{"compound": "lead chlorobromide", "space_group": "R-3m", "method": "r2SCAN+rVV10", "mh* (ab plane) [m_0]": 1.9, "c-axis hole mass mh,c [m_0]": 11}
{"compound": "NbRb2S3", "space_group": "P-1", "method": "r2SCAN+rVV10", "effective mass of electrons [m_0]": 2.40}